SrNi₂V₂O₈ (I4₁cd), (100) surface, V termination above O by r²SCAN+U => out-of-plane displacement of outer vanadium atoms (positive away from the slab centre) -1.32 angstrom